At the r2SCAN+rVV10 level, BaCaMgCl6 [P-31c] shows a theoretical direct band gap of 6.24 eV.
At the HSE06 level, orthorhombic ScIn₃F₆ [Fmmm] shows a theoretical direct band gap of 2.15 eV and a theoretical band-gap energy (incl. SOC) of 2.02 eV.